Simulation summary

| compound | system | theory | remark | result |
|---|---|---|---|---|
| Al(CH3)2_ads + WOF4_ads → Al(CH3)2F_ads + WOF3_ads over W(110) | - | rev-vdW-DF2 | this method missed its lab check; only an estimate, as no saddle converged | activation energy Ea (reference: reactants adsorbed separately) 0.00 eV |
| Y,Ge-codoped polar orthorhombic (Pca2_1) Hf0.5Zr0.5O2 with Y on 6.25% and Ge on 3.12% of the cation sites and compensating vacancies on 1.56% of the O sites | zero stress, one Zr15Hf14Y2GeO63 special quasirandom structure (SQS) | r²SCAN | not checked against measurements | orientationally averaged ε∞ 4.77 |